Calculated properties

orthorhombic Cd5S3SeTe (Imm2, orthorhombic) was studied in PET-OMat-S+D3(BJ) (machine-learned potential) (remark: without LO-TO splitting), where its highest phonon wavenumber at q = 0 (without LO–TO splitting) equals 270 cm-1. cubic LaVO3 (lanthanum vanadite) (Pm-3m, cubic) was studied in HSE03 (remark: doubtful), where its maximum local spin moment equals 1.774 Bohr magnetons. Experiment gives LaVO3 (distorted perovskite) an ordered moment of 1.3 μB (for V, 4.2 K, neutron diffraction). HfSi5C6 (R3) was studied in GGA-PBE, where its effective mass of electrons equals 0.46 mₑ. Within r²SCAN, orthorhombic SnSi3C2Ge2 (Cmm2, orthorhombic) (pressure: 2.5 GPa) is found to have a longest Si bond length in the first coordination shell of 1.910 Å and a volume change of -2.151 %. Hf3ZrN4 (Cmmm) (-1% biaxial strain in the (001) plane) was studied in GGA-PBE, where its volume equals 11.6 Å³ per atom. Within LDA, monoclinic Sn2Ni2CuAg3 (Pm, monoclinic) ((001) biaxial strain, ε = +1%) is found to have a density of states within about 0.4 eV of the Fermi energy of 0.432 states/eV per atom. hexagonal TiCo6Si2 (P-6, hexagonal) (pressure: 9 GPa) was studied in PET-OMat-S (machine-learned potential), where its volume equals 10.8 Å³ per atom. RbAgF3 (Pm-3m) (started as Cmmm) was studied in PBE+D3(BJ) (remark: doubtful: it includes the strain energy of another functional's geometry), where its energy per atom referenced to the Pm-3m structure equals 0.20 meV/atom. cubic AlYLa2O6 (Fm-3m, cubic) was studied in MACE-MPA-0 (machine-learned potential), where its lowest zone-center optical phonon frequency (negative if imaginary) equals -251.9 cm-1. ThGa (Pnma) (-1.5% uniaxial strain along [001]) was studied in r²SCAN, where its calculated bandgap energy equals 0.00 eV. monoclinic Al2NiCo (P2/m, monoclinic) was studied in PET-OMat-S (machine-learned potential), where its volume equals 11.8 Å³ per atom. trigonal Pb2BaP2 (P-3m1, trigonal) was studied in GGA-PBEsol, where its isotropic shear modulus μ (Hill approximation) equals 15.34 GPa, its E_VRH equals 39.77 GPa, its c11 equals 69.90 GPa, its c12 equals 24.78 GPa, its c13 equals 17.10 GPa and its c33 equals 44.51 GPa.